formula  space group  functional  remark  magnetization M [μB/atom]
AgCd2InS4  I-42m, no. 121  r2SCAN meta-GGA  -  0.00
LaHfPd6  P4/mmm  r2SCAN meta-GGA  -  0.00
Ga2BiP  I-42d  r2SCAN meta-GGA  -  0.00
InNa3O3  P-1, no. 2  r2SCAN meta-GGA  -  0.00
BiGaO4  Cmmm  HSE06 hybrid DFT  -  0.00
scheelite-type CrO4Tb  -  r2SCAN+U  4f moments left out; the magnetic order is undecided  0.00
Zr10Sn3Sb3  P-62m  r2SCAN meta-GGA  -  0.00
Cu2LiP2Y  P-3m1, no. 164  r2SCAN meta-GGA  -  0.00
Cu2S2SeSn  Cc, no. 9  HSEsol  -  0.00
RhAu7  Fm-3m  r2SCAN meta-GGA  -  0.00
TaNiPt2  I4/mmm  r2SCAN meta-GGA  -  0.00
LiMgP  P-43m, no. 215  r2SCAN meta-GGA  -  0.00